| formula | space group | case | theory | remark | electron effective mass m* [m_e] | expt. |
|---|---|---|---|---|---|---|
| ZB GaAs | - | - | GGA-PBE | - | 0.02 | electron mass 0.068 m_e (Γ valley) |
| β-SiC | - | under uniaxial strain of -2.4% in the [110] direction | GGA-PBEsol | - | 0.29 | unstrained SiC (zincblende, F-43m): electron mass 0.31 m_e |
| tetragonal PbTiO3 | P4mm | P = 5 GPa | GGA-PBE | doubtful | 0.77 | - |
| Cu2O | Pn-3m | -1.5% biaxial strain in the (001) plane | WC | - | 0.95 | unstrained Cu2O (cuprite, Pn-3m): electron mass 0.99 m_e (polaron mass, before polaron correction) |
| KTaO3 | Pm-3m | - | LDA | - | 0.38 | electron mass 0.69 m_e (perovskite) |
| B4 MgSe | - | ε_biax = -2% in the (0001) plane | GGA-PBE | - | 0.20 | - |
| AlPS4 | I-4 | - | GGA-PBEsol | - | 0.72 | - |
| zinc-blende GaP | F-43m | -0.75% biaxial strain in the (001) plane | r²SCAN | - | 0.31 | GaP (F-43m): electron mass 0.25 m_e (n-type, cyclotron mass, B along [100], pulsed-field cyclotron resonance) |
| B1 MgO | - | - | GGA-PBEsol | - | 0.34 | - |
| bromellite (BeO) | - | P = 3 GPa | WC | - | 0.55 | - |
| cubic Li2S | - | ε_biax = -1.2% in the (111) plane | AM05 | - | 0.40 | - |
| Sr2ZnN2 | I4/mmm | constrained to the Ca2ZnN2 lattice | TPSS | doubtful | 1.13 | - |
| β-BaCu2S2 | - | - | r²SCAN | - | 0.29 | - |
| InAl2P2As | P3m1 | - | rSCAN | - | 0.34 | - |
| TiSi3C4 | P-4m2 | ε_biax = +1% in the (001) plane | GFN1-xTB (tight binding) | doubtful | 4.97 | - |
| NaCl-type LiBr | - | - | r²SCAN | - | 0.37 | - |
| rock-salt BaS | Fm-3m | - | GGA-PBE | - | 0.44 | - |
| half-Heusler TiNiSn | F-43m | at 5 GPa | WC | - | 0.74 | TiNiSn (half-Heusler, F-43m): electron mass 1.9 m_e (polycrystal, 1.3e+19 carriers per cm³, 298 K, density-of-states, derived from Seebeck coefficient and carrier density, minor Ti6Sn5 and Sn phases, Seebeck and Hall) |
| NaNCO | R3m | ε_biax = -0.75% in the (0001) plane | r²SCAN | - | 0.62 | - |
| NaLiN2O6 | R-3 | - | GGA-PBEsol | - | 3.01 | - |
| BaMg2As2 | P-3m1 | on the lattice of BaMg2Sb2 | GGA-PBEsol | - | 0.08 | - |
| Ca6AsP2I3 | C2/m | - | LDA | doubtful | 0.43 | - |
| cubic BAs | F-43m | at 12 GPa | LDA | - | 0.29 | - |
| B1 CaO | - | uniaxial ε_[111] = +1.6%, ε⊥ = 0 | LDA | - | 0.55 | unstrained CaO (phase not stated): electron mass 0.5 m_e (700 K, Hall mobility) |
| rock-salt PbSe | - | under biaxial strain of +2.25% in the (001) plane, other dimensions fixed | LDA | doubtful: the gap is so narrow that the bands may be inverted | 0.11 | unstrained PbSe (Fm-3m): electron mass 0.3 m_e (density-of-states) |
| BGaP2 | R3m | - | PW91 | - | 0.33 | - |
| zinc-blende ZnSe | F-43m | - | mBJ | - | 0.19 | electron mass 0.16 m_e (298 K, density-of-states) |
| CdMg2N2 | P-3m1 | - | PBE+D3 | doubtful: the gap is so narrow that the bands may be inverted | 0.07 | - |
| Li2CN2 | I4/mmm | ε_biax = -3% in the (001) plane | GGA-PBEsol | - | 0.69 | - |
| LuNbO4 | I41/amd | - | GGA-PBEsol | - | 0.99 | - |
| ZrCoBi | F-43m | - | LDA | - | 1.59 | - |
| ordered Ga0.5Al0.5P | P3m1 | - | r²SCAN | - | 0.29 | - |